Computed values

At the DFT (r2SCAN) level, CsK2I3 (space group P-3m1, trigonal) shows a formation energy of -1.8 eV atom⁻¹.
At the DFT (PBEsol) level, LaYSbSe (space group P2/m, monoclinic) shows a formation energy of -1.6 eV atom⁻¹.
According to AM05, Cd7Sn3 (space group C2/m, monoclinic) (remark: doubtful: it includes the strain energy of another functional's geometry) has a formation energy of 0.0 eV atom⁻¹.
At the DFT-LDA level, BaSr3Mg2P4 (space group Cm, monoclinic) (remark: doubtful: it includes the strain energy of another functional's geometry) shows a formation energy of -1.1 eV atom⁻¹.